r2SCAN gives ScZrPd2 (Fm-3m) a computed band gap E_g of 0.00 eV.
HSEsol gives ZnBaSe₂ (I4̄2d) a volume of 27.3 Å³ per atom.
r²SCAN+D4 predicts that N₂O₄Cl₂ (P2₁/c) has an E_form of -0.18 eV per atom.
PBE gives PtBaP (P2₁3) an E_form of -1.12 eV per atom.